Computed values

K3 La2 Sc1 Se6 [C2/m, no. 12] by r2SCAN+rVV10 → 3p orbital population per K atom (occupied states) 6.0, band center ε_3p − E_VBM of occupied K states -13.00 eV, 5d orbital population per La atom (occupied states) 1.8, 4f orbital population per La atom (occupied states) 0.2, band center ε_4f − E_VBM of occupied La states -0.76 eV, 3d orbital population per Sc atom (occupied states) 1.5
Cl6 Cs1 K1 Zr1 [P-31c, no. 163] by r2SCAN+rVV10 → 5p orbital population per Cs atom (occupied states) 6.0, band center ε_5p − E_VBM of occupied Cs states -5.71 eV, 3p orbital population per K atom (occupied states) 6.0, band center ε_3p − E_VBM of occupied K states -10.99 eV, 4d orbital population per Zr atom (occupied states) 2.4, 3p orbital population per Cl atom (occupied states) 5.5
Ca1 I4 Mn1 [C2/m, no. 12] by r2SCAN+U+rVV10 → 3d orbital population per Mn atom (occupied states) 5.3, band center ε_3d − E_VBM of occupied Mn states -3.79 eV, 5p orbital population per I atom (occupied states) 5.6, band center ε_5p − E_VBM of occupied I states -1.63 eV
Br6 Cr1 Na1 Tl2 [P21/c, no. 14] by r2SCAN+U+rVV10 → 6s orbital population per Tl atom (occupied states) 2.0, band center ε_6s − E_VBM of occupied Tl states -3.35 eV, 6p orbital population per Tl atom (occupied states) 0.8, 3d orbital population per Cr atom (occupied states) 4.5, band center ε_3d − E_VBM of occupied Cr states -2.55 eV, 4p orbital population per Br atom (occupied states) 5.4
Ce1 O3 V1 [P21/c, no. 14] by r2SCAN+U → 5d orbital population per Ce atom (occupied states) 1.2, band center ε_5d − E_VBM of occupied Ce states -5.18 eV, 4f orbital population per Ce atom (occupied states) 1.2, band center ε_4f − E_VBM of occupied Ce states -0.41 eV, 3d orbital population per V atom (occupied states) 3.1, band center ε_3d − E_VBM of occupied V states -3.05 eV
Ni2 Sn1 Ti2 [P4/mbm, no. 127] by r²SCAN → 3d orbital population per Ti atom (occupied states) 3.0, titanium 3d band centre (filled states only, Fermi level at zero) -2.27 eV, 3d orbital population per Ni atom (occupied states) 8.8, nickel 3d band centre (filled states only, Fermi level at zero) -2.49 eV, 5s orbital population per Sn atom (occupied states) 1.4, tin 5s band centre (filled states only, Fermi level at zero) -8.58 eV
La2RhCuAu [P21/m] by r²SCAN → 5d orbital population per La atom (occupied states) 2.2, lanthanum 5d band centre (filled states only, Fermi level at zero) -2.34 eV, 4f orbital population per La atom (occupied states) 0.2, lanthanum 4f band centre (filled states only, Fermi level at zero) -2.07 eV, 4d orbital population per Rh atom (occupied states) 8.3, rhodium 4d band centre (filled states only, Fermi level at zero) -2.56 eV
Ag3 Al1 Ca2 Ge4 [P-4m2, no. 115] by r²SCAN → 4d orbital population per Ag atom (occupied states) 9.8, silver 4d band centre (filled states only, Fermi level at zero) -5.55 eV, 3p orbital population per Al atom (occupied states) 2.2, aluminum 3p band centre (filled states only, Fermi level at zero) -4.52 eV, 4s orbital population per Ge atom (occupied states) 1.6, germanium 4s band centre (filled states only, Fermi level at zero) -8.57 eV
Ca1 Mg3 Pd4 [P4/mmm, no. 123] by r²SCAN → 4d orbital population per Pd atom (occupied states) 9.7, palladium 4d band centre (filled states only, Fermi level at zero) -3.14 eV
Ga2 La2 Rh1 [C2/m, no. 12] by r²SCAN → 4s orbital population per Ga atom (occupied states) 1.2, gallium 4s band centre (filled states only, Fermi level at zero) -6.24 eV, 4p orbital population per Ga atom (occupied states) 2.1, gallium 4p band centre (filled states only, Fermi level at zero) -1.87 eV
Cd1 Pu2 S6 Tl3 [C2/m, no. 12] by r2SCAN+rVV10 → 6s orbital population per Tl atom (occupied states) 1.9, band center ε_6s − E_VBM of occupied Tl states -4.70 eV, 6p orbital population per Tl atom (occupied states) 0.9, 4d orbital population per Cd atom (occupied states) 10, band center ε_4d − E_VBM of occupied Cd states -8.62 eV, 6d orbital population per Pu atom (occupied states) 2.2
Cs1 Mn1 O2 [C2/c, no. 15] by r2SCAN+U → 5p orbital population per Cs atom (occupied states) 5.9, band center ε_5p − E_VBM of occupied Cs states -7.42 eV, 3d orbital population per Mn atom (occupied states) 5.0, band center ε_3d − E_VBM of occupied Mn states -2.86 eV, 2p orbital population per O atom (occupied states) 5.1, band center ε_2p − E_VBM of occupied O states -1.93 eV